First-principles data

Crystal & Symmetry & System & Functional & Remark & Result & measured \\
\hline
KGd2AgS4 & Cmcm & - & r2SCAN meta-GGA & - & largest atom-resolved magnetic moment 6.96 μ_B; Js 0.00 T; energy change from FM to the most stable non-FM ordering -3 meV per magnetic atom & - \\
CaAg2Ga & Pnma & (301) surface & r2SCAN meta-GGA & - & surface energy σ 0.90 J/m^2 & - \\
Ca3ZnSi2 & Pnma, no. 62 & - & r2SCAN, from the optical spectrum & - & plasma frequency of the conduction electrons 1.65 eV & - \\
Zn3(AsO4)2 & P21/c & - & HSE06 hybrid DFT & - & calculated minimum direct energy gap 4.25 eV & - \\
ordered Ba0.5Ca0.5Te2 & P4/nbm, no. 125 & - & HSE06 hybrid DFT & - & low-frequency dielectric constant 12.7 & - \\
K5Bi2As2 & C2/m, no. 12 & - & r2SCAN+rVV10 & - & atomic volume 36.6 Å³ per atom & - \\
NbICl3 & Immm, no. 71 & - & r2SCAN+rVV10 & - & BTE-calculated LTC along the a axis at 300 K using r2SCAN 3.64 W m-1 K-1; κL along b at 300 K (r2SCAN, phonon BTE) 0.63 W m-1 K-1; κL,c(300 K) from DFT (r2SCAN) + phonon BTE 0.41 W m-1 K-1; mean free path above which phonons carry half of the heat at 300 K (Boltzmann transport, r²SCAN) 9.5 nm; directionally averaged lattice thermal conductivity κl at 300 K for a monoisotopic composition (Peierls–Boltzmann equation, r2SCAN) 1.57 W m-1 K-1; four-phonon contribution to the total scattering rate of heat-carrying phonons at 300 K (BTE, r2SCAN) 25.8 % & - \\
LaSnO & P4/nmm & - & r2SCAN+rVV10 & - & density ρ 6.55 g cm⁻³; energy above the lowest-energy combination of other phases -52 meV per atom; cohesive energy (E_coh) 5.92 eV atom⁻¹; total DOS at the Fermi energy 0.20 per eV per atom & - \\
InGeTe & R-3m, no. 166 & - & r2SCAN+rVV10 & - & mean free path above which phonons carry half of the heat at 300 K (Boltzmann transport, r²SCAN) 85.6 nm; four-phonon contribution to the total scattering rate of heat-carrying phonons at 300 K (BTE, r2SCAN) 17.3 % & - \\
ScSbTe3 & Pnma, no. 62 & - & HSE06+D3 & with spin-orbit coupling & energy above the lowest-energy combination of other phases 31 meV per atom & - \\
Na2MgSnS4 & P2/m, no. 10 & - & r2SCAN+rVV10 & - & formation energy from the elements -1.21 eV atom⁻¹ & - \\
Ca2AlGe3 & Pnma & - & r2SCAN meta-GGA & - & magnetic moment per atom 0.00 μB/atom & - \\
HgZn2Se3 & Cc, no. 9 & gap: own, wavelength: 589, thickness: 500 & r2SCAN with independent particles and r2SCANh's gap, where absorption reaches 1 per μm & - & optical absorption edge taken at α = 1 μm⁻¹ 1.45 eV & - \\
LaBi3Te6 & P21/m & - & r2SCAN+rVV10 & - & atomic volume 35.6 Å³ per atom & - \\
Y4TaN5 & I4, no. 79 & - & Eliashberg theory (on r2SCAN's linear response, with PBEsol's spin-orbit correction) & - & Sommerfeld constant from r2SCAN with any spin-orbit coupling correction included 7.92 mJ/(mol K²); anisotropic Eliashberg Tc (r2SCAN, with any spin-orbit correction) 2.6 K; λep 0.52; isotropic Eliashberg Tc (r2SCAN, SOC-corrected where applicable) 2.6 K; relative width of the superconducting gap distribution on the Fermi surface in r2SCAN, with any spin-orbit coupling correction 35 %; defect-free London length λL calculated with r2SCAN, including the spin-orbit correction if any 52 nm & - \\
LaOBr & P4/nmm & - & r2SCAN meta-GGA & - & density ρ 5.94 g cm⁻³; energy above the lowest-energy combination of other phases -161 meV per atom; cohesive energy (E_coh) 6.00 eV atom⁻¹ & density = 6.11 g/cm³ (PbFCl type, X-ray density from lattice constants, X-ray diffraction) \\